DFT results

1. TiSnO4 (100) surface [I-4m2, tetragonal], thickness t = 7.6 Å: HSE03 calculated Eg^dir 4.524 eV